DFT results

Compound	Space group	Case	Theory	Remark	Q at fixed vacancy concentration [eV]
Ti2AlC (titanium aluminum carbide)	P6_3/mmc, hexagonal	vacancy-assisted germanium migration, on Al's site, paired with a vacancy of Al	optB86b-vdW on r2SCAN geometries	the same calculation in r2SCAN missed its lab check	0.72
Sc-Al compound ScAl	Pm-3m, cubic	vacancy-assisted tungsten migration, starting from W on Sc's site and a vacancy of Sc, whose lowest pair has W moved to Al's site	r2SCAN	this method missed its lab check	1.30
RuSi	Pm-3m	Fe migration by the vacancy mechanism, on Ru's site, paired with a vacancy of Ru	optB86b-vdW on r2SCAN geometries	the same calculation in r2SCAN missed its lab check; an upper bound	3.58
titanium disilicide (TiSi2)	Cmcm, orthorhombic	vacancy-assisted antimony migration, on Si's site, paired with a vacancy of Si, axes a < c < b	r2SCAN	this method missed its lab check	0.50